We ran r2SCAN+D3(BJ)-ATM on Li2TiCl6 in R-3 (remark: doubtful) and found that its electron effective mass m* is 3.58 m_0.
We ran TM on rhombohedral InSiP in R3m (remark: doubtful) and found that its electron effective mass m* is 0.34 m_0.
When monoclinic MgHgZn3S3Te2 in Cm is calculated with r2SCAN+rVV10, the electron effective mass m* is 0.15 m_0.
When monoclinic Bi2Sb2S2Te3Se in Cm is calculated with DFT (LDA), the electron effective mass m* is 0.12 m_0.
We ran vdW-DF-cx on CsGeH3 in R3m and found that its electron effective mass m* is 0.88 m_0.
We ran BEEF-vdW on triclinic HfSnPtSeS5 in P1 and found that its electron effective mass m* is 1.18 m_0.
We ran r2SCAN+rVV10 on rhombohedral Ag8SF6 in R-3 (remark: doubtful: the gap is so narrow that the bands may be inverted) and found that its electron effective mass m* is 0.36 m_0.
When trigonal InPbCrF6 in P3 is calculated with DFT (LDA), the electron effective mass m* is 1.11 m_0.
We ran AM05+U on monoclinic Mg2CdHgZnS5 in Cm and found that its electron effective mass m* is 0.20 m_0.
We ran DFT-PBEsol on rhombohedral Y2ScGaN4 in R3m and found that its electron effective mass m* is 0.29 m_0.
When tetragonal Sr2CdO3 in I4/mmm is calculated with PBEsol+U, the electron effective mass m* is 0.31 m_0.
We ran DFT-r2SCAN on Na2LaYSe4 in P2/m (remark: doubtful) and found that its electron effective mass m* is 0.56 m_0.
When Zn5In2S8 in I-4m2 is calculated with DFT-PBEsol, the electron effective mass m* is 0.17 m_0.
When Cd3Pb2STe4 in R3m is calculated with DFT-r2SCAN, the electron effective mass m* is 0.49 m_0.
When Cu2ZnCdV2O8 in C2/m is calculated with DFT-r2SCAN (remark: doubtful), the electron effective mass m* is 5.76 m_0.
When monoclinic K2TlInI4 in P2/m is calculated with DFT-PBEsol, the electron effective mass m* is 0.39 m_0.
We ran MS2 on cubic NaBaAs in F-43m and found that its electron effective mass m* is 0.23 m_0.
We ran mTASK on trigonal Sr3SSe2 in P-3m1 and found that its electron effective mass m* is 0.41 m_0.
When trigonal Al4PAsSb2 in P3m1 is calculated with DFT-PBEsol, the electron effective mass m* is 0.21 m_0.
We ran LDA+SOC on monoclinic Mg3BiClI2 in Pm and found that its electron effective mass m* is 0.16 m_0.
We ran optB88-vdW on trigonal SnSiSSe3 in P3m1 and found that its electron effective mass m* is 0.34 m_0.
We ran DFT-r2SCAN on monoclinic PbMgZn2Se2Te2 in Cm (remark: doubtful) and found that its electron effective mass m* is 0.63 m_0.
We ran AM05 on monoclinic Zn2Si2P3Sb in C2 and found that its electron effective mass m* is 0.26 m_0.
When orthorhombic Rb2MgO2 in Ibam is calculated with AM05, the electron effective mass m* is 0.34 m_0.
We ran DFT-PBEsol on orthorhombic In2Al2GaP4As in Imm2 (remark: doubtful) and found that its electron effective mass m* is 0.38 m_0.
When triclinic BaPtSe6 in P-1 is calculated with DFT-PBEsol, the electron effective mass m* is 0.40 m_0.
We ran DFT-r2SCAN on monoclinic PbCd3S4 in Cm and found that its electron effective mass m* is 0.47 m_0.
When trigonal HfSnPtS6 in P3m1 is calculated with r2SCAN-L, the electron effective mass m* is 0.56 m_0.
When trigonal LiScTe2 in P-3m1 is calculated with DFT (LDA) (remark: doubtful: the gap is so narrow that the bands may be inverted), the electron effective mass m* is 0.44 m_0.
When cubic RbNaO in F-43m is calculated with DFT (LDA), the electron effective mass m* is 0.33 m_0.
We ran rMGGAC on Mg2AsN3 in Cmc21 and found that its electron effective mass m* is 0.29 m_0.
When LiAg3HfSe4 in P-43m is calculated with LDA+U, the electron effective mass m* is 0.22 m_0.